When neutral V<sub>La</sub> in LaCuO<sub>3</sub> (P2<sub>1</sub>/c) (40 atoms per supercell, pure elements as reference) is calculated with GGA-PBEsol, the formation energy is 12.04 eV.